crystal	symmetry	case	theory	remark	result
rearranged form of bare β-Ga2O3(010), after replacing 7.3 O per nm² by 2 F each	-	removal of one surface atom as GaF3(g), 1.37 nm² cell	RPBE//r2SCAN+rVV10	not checked against measurements; a rebuilt layer, which a real surface needn't reach; an upper bound	ΔE_removal at the most favorable site found, with any ligands drawn from the surface 2.26 eV
clean Al(111)	-	reaction WCl5 → WCl4* + Cl* (dissociative adsorption), 1.10 nm² slab cell	RPBE//r2SCAN+rVV10	not checked against measurements	E_ads of the unreacted molecule (negative = bound) -1.33 eV; ΔE_rxn from the separated reactants to the product -1.63 eV; energy of reaction from isolated reactants to product, at the best site identified -1.89 eV
β-Si3N4(0001) with 6.0 OH and 6.0 NH per nm²	-	etch step (*N)2Si(OH)2 + H2O(g) + H2O(g) → (*N)Si(OH)3 + *NH + H2O(g) (H2O breaking the Si-N back bond, with a second H2O as the proton's relay; once the site has reacted with 1 H2O; the site also has a dative bond to *NH2), 1.50 nm² cell	r2SCAN+rVV10	this method missed its lab check on barriers; a better way to the gas may need less; a higher saddle may lie on the way; includes the relief of any strain from the step before; the saddle covers only part of the step; the surface is metastable, as it has a lower form	overall activation barrier including desorption (largest uphill energy difference from any state to a later one) 1.38 eV
Al at the W Σ3 (111) symmetric tilt GB with [11̄0] tilt axis (bcc)	-	1 solute atom per 0.70 nm²	RPBE	only its sign in r2SCAN was checked against measurements	Rice-Wang ΔW_sep per solute, no solute migration to a better surface site after cleavage (< 0 embrittling) -0.94 eV
a Si vacancy with added 3 H near the interface of pseudomorphic Si0.75Ge0.25 on Si(001)	-	3.4 Å into the Si from interface 1	HSE06	one site in one model; this method missed its lab check	Fermi level position above the Si₀.₇₅Ge₀.₂₅ VBM where the stable charge state changes between 0 and -1 0.66 eV
gaseous Pt(MeCp)Me(NH2)	-	name: amido(methyl)(methylcyclopentadienyl)platinum	ωB97M-V//ωB97X-D3(BJ)	not checked against measurements	adiabatic ionization potential 6.30 eV
a free-standing (101) film of 6 cation layers cut from anatase (I41/amd) TiO2	-	2×1 cell, bare, doped with 1 Si for Ti per 39 Å² cell, dopants in the outermost cation layer	r2SCAN+rVV10	not checked against measurements	solution energy (taking up α-cristobalite and giving off rutile TiO2) 0.940 eV per Si; Δ(E_vac,near − E_vac,far) on doping (faces near to and far from the dopants) 0.19 eV
R3m phase of InGaZnO₄ with tantalum impurities occupying 6.25% of the zinc lattice sites (7.7×10²⁰ per cm³)	-	Ga and Zn ordered into separate layers, periodic C1h impurity centers in the neutral charge state, lattice vectors from r2SCAN before doping, SOC off	r2SCAN	not checked against measurements	height of the Fermi level above the conduction band bottom for rigid-band doping of the pure crystal to the same free-electron density 1.729 eV; rigid-band density of states at the Fermi level of the undoped host at the same electron concentration 2.7e+21 per eV per cm³
Si dangling bond with two Si and one O back bonds near the Si(001)/HfSiO₄ interface	-	0.7 Å into the Si from interface 1, the upper (001) face of Si against HfSiO4, total charge 0, reaction: Si• + H2O → Si-OH + H	r2SCAN+rVV10	one path at one site in one model; the start was held apart, and is no minimum; the released atom ends up bonded, not free; more than one step, with one saddle converged; the path dips below its start; not checked against measurements	Ea (forward) 0.22 eV
clean Si(100)-p(2×2) with buckled dimers	-	one impact of a neutral 12 eV H atom, incidence along the surface normal, lateral distance 1.79 Å to an Si at the top and 0.84 Å to an Si 1.4 Å below the top, slab temperature 0 K, at peak projectile force	PBEsol on r2SCAN geometries	not checked against measurements; one trajectory, not a mean	potential energy relative to the slab at rest and the projectile at infinity 2.20 eV
elementary step AlI₃* → AlI₂* + I* over Al/Ir-terminated IrAl(110) with 3.9 Al adatoms per nm²	-	simulation cell of 1.02 nm² in the surface plane	harmonic transition-state theory on r2SCAN+rVV10//rev-vdW-DF2	the same calculation in rev-vdW-DF2 missed its lab check on clean surfaces' barriers; it may split as it lands; may be too fast, as any rise to the separated fragments isn't counted	log10 of the forward rate constant in s⁻¹ at 200 °C 11.8; log10 of the forward rate constant in s⁻¹ at 300 °C 11.9; log10 of the forward rate constant in s⁻¹ at 400 °C 11.9
wurtzite gallium mononitride	P6₃mc	boron–oxygen complex (B_Ga–O_N), charge +1, Cs symmetry, local vibrational mode: the 8th highest of 10, in a phonon gap	r2SCAN	-	fractional contribution of the defect's boron atom to the kinetic energy of the mode 0.28; squared amplitude of the normalised mass-weighted eigenvector on one N atom at a distance of 1.54 Å from the defect B 0.18; kinetic energy distribution (KED) fraction for the more strongly contributing of 2 N atoms located 1.53 Å from the defect B 0.17; mode kinetic energy fraction on N at 1.53 Å from the defect B atom (lower value of 2 such neighbors) 0.16; tilt of the defect B atom's oscillation direction away from the c-axis 45 deg